HSE06 hybrid DFT gives the point defect N_{O} in cubic La2O3 (remark: this charge state isn't settled) a distance from the N atom to its nearest neighbour, O (charge +5) of 1.25 Å, a displacement of the N atom from the lattice site (charge +5) of 2.43 Å, a distance from the N atom to its nearest neighbour, O (charge +4) of 1.35 Å, a displacement of the N atom from the lattice site (charge +4) of 2.38 Å, a distance from the N atom to its nearest neighbour, O (charge +2) of 1.37 Å and a displacement of the N atom from the lattice site (charge +2) of 1.88 Å.